Calculated properties

With LDA, we obtain for trigonal CrVTaC in No. 164 a computed energy gap of 0.00 eV.